Calculated properties

- reaction Rh(acac)(cod)* → Rh(cyclo[CH2CH2CHCHCH2CHCHCH])(acac)* + H* on Rh(111) precovered with 15.9 Zn per nm², 1.57 nm² cell, acac: acetylacetonate, cod: 1,5-cyclooctadiene: harmonic transition-state theory on RPBE//rev-vdW-DF2 (remark: may be too fast, as any rise to the separated fragments isn't counted; the reactant is unbound in this method, so this means little) 200 °C forward rate constant, log10(k/s⁻¹) -12.4, 300 °C forward rate constant, log10(k/s⁻¹) -7.9, 400 °C forward rate constant, log10(k/s⁻¹) -4.7
- the reaction AlI* + H* → Al* + HI* on Al/Cu-terminated θ-CuAl2(101): harmonic transition-state theory on rev-vdW-DF2 (remark: this method missed its lab check on barriers; only an estimate, as no saddle converged) log10 of the forward rate constant in site⁻¹ s⁻¹ at 200 °C and unit coverages -5.1, log10 of the forward rate constant in site⁻¹ s⁻¹ at 300 °C and unit coverages -1.9, log10 of the forward rate constant in site⁻¹ s⁻¹ at 400 °C and unit coverages 0.4, log10 of the reverse rate constant in s⁻¹ at 300 °C, per site at unit coverages 10.2
- surface decomposition of AlFI₂* to AlFI* + I* on the Al termination of NiAl(100): harmonic transition-state theory on RPBE//rev-vdW-DF2 (remark: no saddle, as the path falls straight to the products) 200 °C forward rate constant, log10(k/s⁻¹) 13.0, 300 °C forward rate constant, log10(k/s⁻¹) 13.0, 400 °C forward rate constant, log10(k/s⁻¹) 12.9, log10 of the reverse rate constant in s⁻¹ at 300 °C, per site at unit coverages 10.8, log10 of the reaction probability per incident gas molecule at 300 °C 0.0
- the reaction Ni(dmap)2* → Ni(CH3N(CH3)CHCH(CH3)O)(dmap)* + H* on Ni/Si-terminated NiSi(111) precovered with 3.9 I per nm², 1.54 nm² cell, dmap: 1-dimethylamino-2-propoxide: harmonic transition-state theory on optB88-vdW//rev-vdW-DF2 (remark: the same calculation in rev-vdW-DF2 missed its lab check on clean surfaces' barriers; the barrier may be far too high, as the path may not begin at the reactant's lowest pose; the layer rearranges into a higher form than its reference, and a lower one may exist; may be too fast, as any rise to the separated fragments isn't counted) 200 °C forward rate constant, log10(k/s⁻¹) -11.6, 300 °C forward rate constant, log10(k/s⁻¹) -7.5, 400 °C forward rate constant, log10(k/s⁻¹) -4.5
- reaction Ru(cymene)(tmm)* → Ru(cyclo[C(CH(CH3)2)CHCHC(CH2)CHCH])(tmm)* + H* on Ru(0001) precovered with 1.9 tmm per nm², 1.59 nm² cell, cymene: p-cymene, tmm: trimethylenemethane: harmonic transition-state theory on rev-vdW-DF2 (remark: this method missed its lab check on clean surfaces' barriers; the barrier may be too high, as the path starts above the reactants' lowest state; may be too fast, as any rise to the separated fragments isn't counted) 200 °C forward rate constant, log10(k/s⁻¹) 6.4, 300 °C forward rate constant, log10(k/s⁻¹) 7.3, 400 °C forward rate constant, log10(k/s⁻¹) 8.0
- dissociation of adsorbed CH₃CH(CH₃)OH into adsorbed CH₃C(CH₃)OH and H on N(CH₃)₂-precovered Mo(110) (4.5 N(CH₃)₂ per nm²), slab cell with a surface area of 1.12 nm²: harmonic transition-state theory on rev-vdW-DF2 (remark: this method missed its lab check on clean surfaces' barriers; the layer rearranges into a higher form than its reference, and a lower one may exist; may be too fast, as any rise to the separated fragments isn't counted) 200 °C forward rate constant, log10(k/s⁻¹) -6.5, 300 °C forward rate constant, log10(k/s⁻¹) -3.5, 400 °C forward rate constant, log10(k/s⁻¹) -1.4, log10 γ (reaction probability per gas-phase collision with the surface, no blocking by the layer, 300 °C) -16.8
- reaction SiH3CH3* → CH3* + SiH3* on Si-terminated NiSi2(111) precovered with 5.2 CH3 per nm², slab cell with a surface area of 1.15 nm²: harmonic transition-state theory on rev-vdW-DF2 (remark: this method missed its lab check on clean surfaces' barriers) 200 °C forward rate constant, log10(k/s⁻¹) -7.9, 300 °C forward rate constant, log10(k/s⁻¹) -4.6, 400 °C forward rate constant, log10(k/s⁻¹) -2.2, log10 of the reverse rate constant in s⁻¹ at 300 °C, per site at unit coverages -6.5, log10 γ (reaction probability per gas-phase collision with the surface, no blocking by the layer, 300 °C) -17.4
- dissociation of SiCl₂* into SiCl* and Cl* on the Si-terminated Mo₃Si(110) surface precovered with 14.8 Si atoms/nm², slab cell with a surface area of 1.35 nm²: harmonic transition-state theory on optB88-vdW//rev-vdW-DF2 (remark: the same calculation in rev-vdW-DF2 missed its lab check on clean surfaces' barriers; an adsorbed state may be short-lived; the layer has a lower arrangement that the search missed) 200 °C forward rate constant, log10(k/s⁻¹) 7.0, 300 °C forward rate constant, log10(k/s⁻¹) 7.9, 400 °C forward rate constant, log10(k/s⁻¹) 8.6
- reaction Si3H8* → SiH3SiH2* + SiH3* on Co/Si-terminated CoSi(100) precovered with 1.9 (EtCp) per nm², slab cell with a surface area of 1.56 nm²: harmonic transition-state theory on RPBE//rev-vdW-DF2 (remark: it may split as it lands) 200 °C forward rate constant, log10(k/s⁻¹) 7.6, 300 °C forward rate constant, log10(k/s⁻¹) 8.5, 400 °C forward rate constant, log10(k/s⁻¹) 9.1
- Si₃H₈* → SiH₃SiHSiH₃* + H* on the Ni-terminated (100) surface of δ-Ni₂Si (b < a < c setting) with 2.9 PF₃/nm² preadsorbed, slab cell with a surface area of 1.05 nm²: harmonic transition-state theory on optB88-vdW//rev-vdW-DF2 (remark: the same calculation in rev-vdW-DF2 missed its lab check on clean surfaces' barriers; the layer rearranges into a higher form than its reference, and a lower one may exist; an adsorbate has partly split; it may split as it lands) 200 °C forward rate constant, log10(k/s⁻¹) 12.0, 300 °C forward rate constant, log10(k/s⁻¹) 12.2, 400 °C forward rate constant, log10(k/s⁻¹) 12.4
- reaction Zr(CH3O)(MeCp)* → Zr(CH3O)* + (MeCp)* on Al-terminated D023-ZrAl3(110): harmonic transition-state theory on r²SCAN+rVV10//rev-vdW-DF2 (remark: the same calculation in rev-vdW-DF2 missed its lab check on barriers; DFT didn't follow the whole path; the saddle is mainly another motion than the bond's breaking) 200 °C forward rate constant, log10(k/s⁻¹) -7.7, 300 °C forward rate constant, log10(k/s⁻¹) -3.8, 400 °C forward rate constant, log10(k/s⁻¹) -1.1, log10 of the reverse rate constant in s⁻¹ at 300 °C, per site at unit coverages 7.4
- surface reaction MoO₂Br₂_ad → MoOBr₂_ad + O_ad on Si-terminated MoSi₂(112) (tetragonal phase) in the presence of 6.5 coadsorbed Br per nm², slab cell with a surface area of 1.24 nm²: harmonic transition-state theory on r²SCAN+rVV10//rev-vdW-DF2 (remark: the same calculation in rev-vdW-DF2 missed its lab check on clean surfaces' barriers; the surface itself rearranges; it may split as it lands; the layer has a lower arrangement that the search missed; the saddle has no imaginary mode on a rigid slab; may be too fast, as any rise to the separated fragments isn't counted) 200 °C forward rate constant, log10(k/s⁻¹) -0.8, 300 °C forward rate constant, log10(k/s⁻¹) 1.5, 400 °C forward rate constant, log10(k/s⁻¹) 3.2
- HfSi(210) surface reaction SiI₂N(CH₃)₂* → SiIN(CH₃)₂* + I* (Si-terminated slab, cell edges b < c < a): harmonic transition-state theory on RPBE//rev-vdW-DF2 (remark: no saddle, as the path falls straight to the products) 200 °C forward rate constant, log10(k/s⁻¹) 11.8, 300 °C forward rate constant, log10(k/s⁻¹) 12.0, 400 °C forward rate constant, log10(k/s⁻¹) 12.1, log10 of the reverse rate constant in s⁻¹ at 300 °C, per site at unit coverages 10.7
- dissociation step *CCHCCH(O)CH₂CH₂CC → *CCCH₂CH₂CH(C)O + *CHC on the (100) facet of Ir: harmonic transition-state theory on optB88-vdW//rev-vdW-DF2 (remark: the same calculation in rev-vdW-DF2 missed its lab check on barriers) 200 °C forward rate constant, log10(k/s⁻¹) -1.5, 300 °C forward rate constant, log10(k/s⁻¹) 1.2, 400 °C forward rate constant, log10(k/s⁻¹) 3.0, log10 of the reverse rate constant in s⁻¹ at 300 °C, per site at unit coverages 0.2
- reaction AlH(CH3)2* → Al(CH3)2* + H* on Al-terminated γ-TiAl(110) precovered with 3.7 CH3CH(CH3)O per nm², slab cell with a surface area of 1.37 nm²: harmonic transition-state theory on rev-vdW-DF2 (remark: this method missed its lab check on clean surfaces' barriers; an adsorbed state may be short-lived; the layer rearranges into a higher form than its reference, and a lower one may exist; the search may have missed a lower arrangement of the layer; the barrier may be far too high, as the top wasn't joined to the reactant; no saddle, as the path falls straight to the products; further bonds break past the saddle) 200 °C forward rate constant, log10(k/s⁻¹) 7.5, 300 °C forward rate constant, log10(k/s⁻¹) 8.4, 400 °C forward rate constant, log10(k/s⁻¹) 9.1
- the reaction Ni(CH2CHCH2)(Cp)* + H* → Ni(CH2CHCH2)* + CpH* on Al-terminated Ni2Al3(10-11): harmonic transition-state theory on rev-vdW-DF2 (remark: this method missed its lab check on barriers; the path may rise further; only an estimate, as no saddle converged) log10 of the forward rate constant in site⁻¹ s⁻¹ at 200 °C and unit coverages 7.6, log10 of the forward rate constant in site⁻¹ s⁻¹ at 300 °C and unit coverages 8.3, log10 of the forward rate constant in site⁻¹ s⁻¹ at 400 °C and unit coverages 8.8, log10 of the reverse rate constant in s⁻¹ at 300 °C, per site at unit coverages -13.5
- the reaction RuCl(CO)* → RuCl* + CO* on Al/Ru-terminated RuAl(110): harmonic transition-state theory on optB88-vdW//rev-vdW-DF2 (remark: the same calculation in rev-vdW-DF2 missed its lab check on barriers; the barrier may be too low, as DFT didn't follow the whole path; an earlier saddle may be higher) 200 °C forward rate constant, log10(k/s⁻¹) 9.8, 300 °C forward rate constant, log10(k/s⁻¹) 10.4, 400 °C forward rate constant, log10(k/s⁻¹) 10.9, log10 of the reverse rate constant in s⁻¹ at 300 °C, per site at unit coverages 6.1
- reaction H2* → 2 H* on Al-terminated Al3Ti(110) precovered with 21.4 H per nm², slab cell with a surface area of 1.4 nm²: harmonic transition-state theory on RPBE//rev-vdW-DF2 (remark: the barrier may be too high, as the path starts above the reactants' lowest state; the layer rearranges into a higher form than its reference, and a lower one may exist; DFT didn't follow the whole path) 200 °C forward rate constant, log10(k/s⁻¹) -6.9, 300 °C forward rate constant, log10(k/s⁻¹) -3.9, 400 °C forward rate constant, log10(k/s⁻¹) -1.8, log10 γ (reaction probability per gas-phase collision with the surface, no blocking by the layer, 300 °C) -17.2
- cyclo[C(CH₃)N(CH₃)SiHN(CH₃)]* → cyclo[C(CH₃)N(CH₃)SiN(CH₃)]* + H* on Ni(111): harmonic transition-state theory on RPBE//rev-vdW-DF2 (remark: the barrier may be far too high, as the top wasn't joined to the reactant; no saddle, as the path falls straight to the products) 200 °C forward rate constant, log10(k/s⁻¹) 7.1, 300 °C forward rate constant, log10(k/s⁻¹) 7.9, 400 °C forward rate constant, log10(k/s⁻¹) 8.5, log10 of the reverse rate constant in s⁻¹ at 300 °C, per site at unit coverages 6.0
- Hf(N(CH₃)₂)3(Cp)* → Hf(N(CH₃)₂)3* + (Cp)* on the Hf/N-terminated HfN(100) surface: harmonic transition-state theory on RPBE//rev-vdW-DF2 (remark: a much lower path may exist; only an estimate, as no saddle converged; the reactant is unbound in this method, so this means little) 200 °C forward rate constant, log10(k/s⁻¹) 5.7, 300 °C forward rate constant, log10(k/s⁻¹) 7.3, 400 °C forward rate constant, log10(k/s⁻¹) 8.4
- WCl₅* + H* ⟶ WCl₄* + HCl* over the Si-terminated tetragonal-phase WSi₂(112) slab precovered with 7.2 H atoms per nm², slab cell with a surface area of 1.24 nm²: harmonic transition-state theory on rev-vdW-DF2 (remark: this method missed its lab check on clean surfaces' barriers; the layer rearranges into a higher form than its reference, and a lower one may exist; the barrier may be too low, as DFT didn't follow the whole path; DFT didn't follow the whole path; may be too fast, as any rise to the separated fragments isn't counted) log10 of the forward rate constant in site⁻¹ s⁻¹ at 200 °C and unit coverages -1.0, log10 of the forward rate constant in site⁻¹ s⁻¹ at 300 °C and unit coverages 1.5, log10 of the forward rate constant in site⁻¹ s⁻¹ at 400 °C and unit coverages 3.2
- step CoH* + H* ⟶ H₂* + Co* on the mixed Co/Si-terminated CoSi₂(110) slab: harmonic transition-state theory on rev-vdW-DF2 (remark: this method missed its lab check on barriers; only an estimate, as no saddle converged) log10 of the forward rate constant in site⁻¹ s⁻¹ at 200 °C and unit coverages 9.5, log10 of the forward rate constant in site⁻¹ s⁻¹ at 300 °C and unit coverages 10.2, log10 of the forward rate constant in site⁻¹ s⁻¹ at 400 °C and unit coverages 10.6, log10 of the reverse rate constant in s⁻¹ at 300 °C, per site at unit coverages 10.4
- PtO(CH₂CHCH₂)* → Pt(CH₂CHCH₂)* + O* on Pt(111): harmonic transition-state theory on RPBE//rev-vdW-DF2 200 °C forward rate constant, log10(k/s⁻¹) 12.4, 300 °C forward rate constant, log10(k/s⁻¹) 12.5, 400 °C forward rate constant, log10(k/s⁻¹) 12.5, log10 of the reverse rate constant in s⁻¹ at 300 °C, per site at unit coverages 8.4
- reaction Ti(CH2)(CH3)Cp2* → Ti(CH3)Cp2* + CH2* on Si/Ti-terminated C54-TiSi2(131) (axes a < b < c): harmonic transition-state theory on optB88-vdW//rev-vdW-DF2 (remark: the same calculation in rev-vdW-DF2 missed its lab check on barriers; an adsorbate's ring lies on the surface, and has nearly left its metal; a lower path, on which other bonds change too, may exist) 200 °C forward rate constant, log10(k/s⁻¹) 1.1, 300 °C forward rate constant, log10(k/s⁻¹) 3.0, 400 °C forward rate constant, log10(k/s⁻¹) 4.4, log10 of the reverse rate constant in s⁻¹ at 300 °C, per site at unit coverages -7.2